Simulation summary

1. MoSn4C5 (space group P3m1): PET-OMat-S (machine-learned potential) (remark: without LO-TO splitting) highest Γ-point phonon frequency 636 cm-1
2. ScInSe₃ (space group P2/m, No. 10): hybrid DFT (HSE06) theoretical direct gap E_g,dir 0.917 eV, directional harmonic mean hole mass ⟨1/m_h*⟩⁻¹ 0.839 m_e